ZrN (space group Fm-3m), free-standing 0.92 nm thick (100) film, 4 atomic layers, 300 K, current along [001]; PBEsol + non-self-consistent spin-orbit coupling on rescaled r2SCAN geometries (remark: not checked against measurements); conductance per unit width in the ballistic limit: 11.2 G₀/nm; ballistic conductance per unit area: 0.950 ×10¹⁵ S/m²; ballistic conductance per area normalized to the bulk value: 0.903; conductivity relative to bulk at the same constant relaxation time: 0.774
gas-phase reaction In(OMe)3 + H2S → In(OMe)2(SH) + MeOH; transition-state theory on r2SCAN-D4//PBE0-D3(BJ) (remark: not checked against measurements; the reactants first form a complex; the barrier from the reactants' complex may be much higher); log10 k_eff (s⁻¹) per molecule at 100 Pa co-reactant pressure and 400 °C: 6.5
the gas-phase reaction MoO2Cl2 → MoO2Cl + Cl; ωB97M(2)//PBE0-D3(BJ); bond strength as the dissociation enthalpy at T = 298 K: 413.4 kJ mol⁻¹
SrHg2 (space group Imma), r2SCAN structure, axes a < b < c; r²SCAN; specific Sharvin conductance, (111) plane: 0.420 ×10¹⁵ S/m²
wurtzite AlN (space group P63mc), vacancy of Al next to interstitial H, charge +1, spin 3/2, about Cs symmetry, nucleus: Al with 4 N at 1.87 to 1.89 Å, 1.89 Å from the atom with the most spin; HSE (remark: a state with opposed spins is lower; the ground state is unsure); ²⁷Al quadrupolar coupling constant: 4.31 MHz; EFG asymmetry parameter η: 0.10; net unpaired spin inside the atomic Voronoi polyhedron: -0.001 electrons; integrated s spin density inside the atomic PAW sphere: -0.003 electrons; net p-electron spin within the atom's projector augmented-wave sphere: -0.006 electrons; d-projected spin magnetization within the atom's PAW sphere: 0.004 electrons
bare alpha-Al2O3 (0001), N atom (bonded to 2 C and Si, and to Al of the surface; one of 2 alike) of intact adsorbed SiMe2(NMe2)2, areal coverage of 0.73 per square nanometer; r2SCAN on r2SCAN+rVV10 geometries (remark: at best metastable, as a reacted form is lower); ground-state Bader charge of N: -1.53 e; Bader atomic charge q(N) in the core-hole final state, hole charge counted: -1.35 e; ΔN_Bader of the adsorbate (core-hole state minus ground state, overestimates charge transfer): 0.12
hydrolysis of the Si–O bond in SiH2(OSiH3)–OSiH3 (hydrogen silsesquioxane cluster model) in water, 3 additional explicit water molecules, pure water, associative mechanism; DLPNO-CCSD(T)/CBS//B3LYP-D4 plus ωB97M-V/SMD solvation (remark: this method missed its lab check; the change with temperature is unreliable); log10 of the per-bond transition state theory rate in s⁻¹ at 80 °C in pure H2O: -1.4; log10 of the per-bond transition state theory rate in s⁻¹ at 160 °C in pure H2O: -0.4
α-cristobalite SiO2(101) with 4.9 Cl per nm², reaction BuSH → SBu* + H* (by S-H scission, opening one of the surface's Si-O bonds; BuSH = butanethiol), 1.63 nm² cell; optB88-vdW//r2SCAN+rVV10 (remark: not checked against measurements); E(adsorbed products) − E(separated reactants): 0.88 eV
rock salt-type Al0.75Sc0.25N:Ga (25% of cations), zero external stress, random alloy modelled by one Al24Sc12Ga12N48 SQS; HSE06 on r2SCAN+rVV10 geometries (remark: this method missed its lab check); computed band gap (counting any defect levels): 3.26 eV
amorphous In-Ga-Zn-O (In:Ga:Zn = 1:1:2), metal atom (of those within 4 Å) whose 1s level changes most at interstitial H (charge +1); HSE06 on r2SCAN geometries (remark: such values missed their lab check, which had only other elements; a learned potential made the glass; some sites include a lasting rearrangement of the glass); ¹¹⁵In C_Q magnitude (mean of 4 In sites): 184 MHz; unsigned quadrupolar coupling C_Q of the ¹¹⁵In nucleus, lowest value among 4 sites where the species is In: 119 MHz; max. absolute ¹¹⁵In QCC (C_Q, 4 In sites): 242 MHz; 1σ spread in the magnitude of C_Q(¹¹⁵In) across 4 In sites: 62 MHz
Mo(110) bearing 3.6 terrace F per nm², etch step *MoOF2 + *F → MoOF3(g) (the Mo is an adatom, and takes F from the terrace), surface area of 1.12 nm² per cell; rev-vdW-DF2//r2SCAN+rVV10 (remark: not checked against measurements; the open-shell product is less sure); ΔE to the separated products: 4.28 eV; E_des (from the most stable adsorbed form found): 4.13 eV
orthorhombic HfO2 (space group Pca21), O_i defect, minimum-energy configuration at every charge state; HSE (remark: not checked against measurements); (0/-2) charge transition level above the VBM at -1.5% hydrostatic volume change: 2.380 eV; (0/-2) charge transition level above the VBM at +1.5% hydrostatic volume change: 2.361 eV; thermodynamic transition level ε(0/-2) relative to the valence band maximum under -2% biaxial strain in the (001) plane: 2.294 eV; thermodynamic transition level ε(0/-2) relative to the valence band maximum under +2% biaxial strain in the (001) plane: 2.359 eV; thermodynamic transition level ε(0/-2) relative to the valence band maximum, uniaxial stress along [100] giving -1% strain: 2.343 eV; thermodynamic transition level ε(0/-2) relative to the valence band maximum, uniaxial stress along [100] giving +1% strain: 2.390 eV